PBEsol predicts that the band of the antisymmetric Si-H stretch of SiH2 bonded to two O (one mode per cell) at the reacting site after the step O-SiH3* + H2O → O-SiH2(OH)* + H2 (earlier: SiH3(NiPr2) binds at O-H and loses NiPr2 as HNiPr2) on amorphous InGaZnO4 with 6.9 OH per nm² (1.2 nm² cell) (remark: not checked against measurements; one small patch, and a learned potential made the glass; the product may have lower forms; rough, from few k-points) has an IR band intensity per simulation cell (sum over both field directions parallel to the surface) of 64 km/mol.

r2SCAN predicts that B_{In}–Hᵢ in InP (charge +1, C3v symmetry, atom: the defect's B, with 3 P and 1 H as neighbours) has a largest wavenumber from the one-atom partial Hessian (rest of the lattice frozen) of 587 cm⁻¹, a single-atom vibrational frequency along the axis of intermediate stiffness with all other atoms frozen of 586 cm⁻¹ and a single-atom vibrational frequency in the softest direction with all other atoms frozen of 376 cm⁻¹.

ωB97M-V/C-PCM//B3LYP-D4 gives Ti–N bond cleavage in TiF₃-NH₂ (a cluster model of an oxidized titanium nitride surface) by HCl in aqueous solution (3 further explicit waters, etchant at 1 mol/L, its parts already together, a path on which the metal first binds the new group) (remark: this method missed its lab check; the change with temperature is unreliable; the metal has fewer neighbors than in many solids, so may react far more easily than its film; the metal may hold too few waters; ωB97M-V's barriers on metals are below measured ones) a log10 of the Eyring rate constant per bond (s⁻¹) at 80 °C and 1 M preassociated etchant of 3.2.

r2SCAN predicts that C_{O}–In_{Hf} in monoclinic HfO₂ (charge +3, on the O site with 3 Hf at 2.04 to 2.14 Å) has a Bader effective charge of an individual O atom at a distance of 2.1 Å from the defect center of -1.26 e, a Bader effective charge of an individual O atom at a distance of 2.2 Å from the defect center of -1.27 e, a Bader effective charge of an individual O atom at a distance of 2.3 Å from the defect center of -1.26 e, a Bader effective charge of an individual O atom at a distance of 2.4 Å from the defect center of -1.24 e, a Bader effective charge of an individual O atom at a distance of 2.5 Å from the defect center of -1.32 e and a Bader effective charge of an individual O atom at a distance of 2.8 Å from the defect center of -1.33 e.

ωB97M-V/C-PCM//B3LYP-D4 predicts that the aqueous cleavage of the Ge-Si bond of GeH3-SiH3 (a cluster model of SiGe) by NH2O⁻ (3 further explicit waters, etchant at 1 mol/L, direct path with no adduct) (remark: this method missed its lab check) has a Gibbs free energy of the reactant complex relative to the separated reactants at 25 °C of 36.8 kJ mol⁻¹, a relative Gibbs energy ΔG of the intermediate (bond cleaved, incoming group bound to the central atom, 25 °C, separated reactants as zero) of 97.5 kJ mol⁻¹, a ΔG‡(TS2, H transfer) measured from the separated reactants at 25 °C of 118.5 kJ mol⁻¹ and a G(product complex) − G(separated reactants) at 25 °C of 17.0 kJ mol⁻¹.

ωB97M-V/SMD//B3LYP-D4 predicts that aqueous Sc-O scission with H₂O₂ as the etching species (no O-O cleavage, ScF₂(H₂O)-OSc(OH)₂(H₂O) cluster for Sc₂O₃) (3 further explicit waters, etchant at 1 mol/L, a path on which the metal first binds the new group) (remark: this method missed its lab check; the change with temperature is unreliable; the metal has fewer neighbors than in many solids, so may react far more easily than its film; the metal may hold too few waters; ωB97M-V's barriers on metals are below measured ones; forms with a further bridge, which can be much lower, were left out) has a ΔG‡(80 °C, largest rise from reactants or any earlier minimum) of 51.4 kJ mol⁻¹ and a lg(k/s⁻¹) per bond from Eyring theory at 80 °C and c(etchant) = 1 mol/L of 5.3.

PBE0-D3(BJ)//ωB97X-D3(BJ) predicts that the gas-phase dissociative ionization e⁻ + Co(CO)(NO)(PMe3) → Co(CO)(PMe3) + NO⁺ + 2 e⁻ (remark: not checked against measurements) has a thermochemical onset at 0 K of 11.59 eV.

LAK on r2SCAN geometries gives an O atom (neighbours Ga at 1.85 Å (which has 4 O), Zn at 1.87 Å (4 O), Zn at 1.95 Å (4 O); 3.83 Å from the defect) at an O vacancy with one H 4.1 Å away (charge -1; as H on metal; the missing O was bonded to 2 Ga and 1 Zn; the metals nearest to the vacant site are Zn at 1.3 Å, Ga at 1.4 Å, Ga at 2.5 Å, Ga at 3.3 Å and Ga at 3.7 Å) in Ga-Zn-O in the amorphous phase (Ga:Zn at. ratio 2:1) (remark: such values missed their lab check; a learned potential made the glass; metals trap two of the electrons; includes a lasting rearrangement of the glass) a ¹⁷O quadrupolar coupling constant C_Q of 4.51 MHz and a quadrupole asymmetry parameter η of 0.19.

rev-vdW-DF2 gives the HCOOH* → COOH* + H* reaction on toluene-precovered (1.1 toluene/nm²) Mo(110) (1.75 nm² cell) (remark: this method missed its lab check on clean surfaces' barriers; the barrier may be too high, as the path starts above the reactants' lowest state; any barrier to entering the layer is left out) an E_TS relative to the gas-phase reactant of -1.32 eV.

rev-vdW-DF2//r2SCAN+rVV10 gives the reaction CH3(g) + H* → CH4(g) (abstraction by a radical) at a surface Ge atom on H-covered Ge(111) (1.25 nm² cell) (remark: not checked against measurements) a ΔE_ads before reaction (negative if bound) of -0.12 eV and a reaction energy ΔE, separated reactants → separated products of -1.73 eV.

RPBE//rev-vdW-DF2 predicts that the reaction Al(CH3)3* → Al(CH3)2* + CH3* on Al-terminated γ-TiAl(110) precovered with 4.4 N(CH3)2 per nm² (1.37 nm² cell) (remark: this method puts whole depositions too far uphill; an adsorbed state may be short-lived; it may split as it lands; the layer rearranges into a higher form than its reference, and a lower one may exist) has a reaction energy relative to isolated adsorbed species, without coadsorbate interactions of 1.22 eV.

G0W0@ωB97X-D3(BJ)//ωB97X-D3(BJ) predicts that gaseous TaCl4(OPh) (name: tetrachloro(phenoxo)tantalum) (remark: not checked against measurements) has an ionisation energy of occupied level 7, counted from the highest, degenerate levels grouped of 12.8 eV, an ionisation energy of occupied level 8, counted from the highest, degenerate levels grouped of 12.9 eV, an ionisation energy of occupied level 9, counted from the highest, degenerate levels grouped of 13.1 eV, an ionisation energy of occupied level 10, counted from the highest, degenerate levels grouped of 13.2 eV, an ionisation energy of occupied level 11, counted from the highest, degenerate levels grouped of 13.8 eV and an ionisation energy of occupied level 12, counted from the highest, degenerate levels grouped of 13.9 eV.

rev-vdW-DF2 predicts that the CH₃CH(CH₃)OH* → CH₃CH(CH₂)OH* + H* step on the (111) facet of Ir precovered with 1.9 hfac per nm² (1.61 nm² cell, hfac: hexafluoroacetylacetonate) (remark: this method missed its lab check on clean surfaces' barriers; any barrier to entering the layer is left out) has an E_TS relative to the gas-phase reactant of -0.36 eV.

r2SCAN+rVV10 gives a surface Ga atom (bonded to 3 N, and to Br of the adsorbate; 0.2 Å below the adsorbate-free surface's top heavy atom) beside intact adsorbed HBr on bare GaN(10-10) (coverage 1.01 per nm²) (remark: at best metastable, as a reacted form is lower) a d_min(Ga–N) of 1.83 Å, a Ga-N bond length (max) of 1.91 Å and a gallium–bromine bond distance to the adsorbate of 2.71 Å.

vdW-DF2 predicts that atomic N adsorbed on Co(0001), with a full layer of H in fcc hollows (coverage 1.19 per nm²) (remark: at best metastable, as a reacted form is lower in r2SCAN+rVV10) has a d_min(N_ads-Co_surf) of 1.79 Å.

PBEsol on r2SCAN geometries predicts that borosilicate glass with 4 B per 15 Si and one extra W atom (charge 0, mean over cells' lowest sites) (remark: not checked against measurements; the glass is a bond-switching model) has a solution energy relative to bulk W of 5.69 eV and a solution energy with a gas-phase W atom as reference of -3.46 eV.